DFT results

## H4MnAs3NS6 (R3), +2.25% (0001) biaxial strain
BLYP results
magnetic moment: 0.3 μB/atom